Calculated properties

Crystal, System, Functional, Remark, Result
phosphosilicate glass (PSG) with P:Si = 1:8 (Si32P4O74 model), "reaction P-O + H2 → P-H + H-O of one molecule with one P-O bond, at one 1.58 Å bond picked for a low transition state, with the attacked P bonded to 4 O, and the leaving O to 1 P and 1 Si at an angle of 143° to the bond, in the product", r²SCAN+rVV10, the glass is a bond-switching model, Bader charge of the attacked P 3.50 e; Bader charge of the leaving O -1.48 e; Bader charge of the molecule's attacking H -0.50 e; Bader charge of the transferred H 0.68 e
gas-phase reaction Si(tBu)F3 → SiHF3 + Me2C=CH2, -, ωB97M-V//PBE0-D3(BJ), not checked against measurements, activation enthalpy at 298 K (one step) 342.8 kJ/mol; Gibbs energy of activation at 298 K and 1 bar (one step) 342 kJ/mol; Gibbs energy of activation at 500 K and 1 bar (one step) 342 kJ/mol; Gibbs energy of activation at 700 K and 1 bar (one step) 342 kJ/mol
amorphous Al2O3, "reaction Al-O + HCl → Al-Cl + H-O of one molecule with one Al-O bond, at one 1.88 Å bond picked for a low transition state, with the attacked Al bonded to 5 O, and the leaving O to 3 Al at angles of 94° and 131° to the bond", r²SCAN on r²SCAN+rVV10 geometries, the same calculation in r2SCAN+rVV10 missed its lab check on reaction energies; a learned potential made the glass; other bonds change too; the search is unsure in glasses with a metal; the molecule falls apart with no barrier; the attacked bond doesn't fully break, "reaction energy (from the free gas and the empty glass, negative if favourable) -0.07 eV"
"amorphous multicomponent oxide with In, Ga and Zn cations in a mole ratio of 2:1:1", "O atom (neighbours Ga at 1.93 Å (which has 4 O), In at 2.16 Å (5 O), In at 2.25 Å (6 O), In at 2.38 Å (4 O); 2.67 Å from the defect) at an O vacancy (charge +1; the missing O was bonded to 3 In and 1 Zn; nearest metals In at 1.4 Å, In at 2.5 Å, In at 2.6 Å, Zn at 2.6 Å and Zn at 3.6 Å)", LAK on r²SCAN geometries, a learned potential made the glass; it may ionize in a larger cell; this form is never the stable one in HSE06, net s spin on the atom (in its PAW sphere) 0.012 electrons; net p spin on the atom (in its PAW sphere) 0.045 electrons